According to r2SCAN+U, Mo1 O6 Sr2 Y1 (P21/c, No. 14) has a shortest Mo–O bond length of 1.92 Å, a shortest Y–O bond length of 2.21 Å and a shortest Sr–O bond length of 2.51 Å.